Calculated properties

formula	symmetry	functional	energy of formation [eV per atom]
Cu1 Fe3 Pt4	P4/mmm	r²SCAN	-0.31
Ag6 Ca1 Cl8	P-3	r2SCAN+rVV10	-1.05
Ca5 Ga6 Sr1	Cmmm	r²SCAN	-0.46
Al1 Li4 O6 Sb1	C2	r²SCAN	-2.35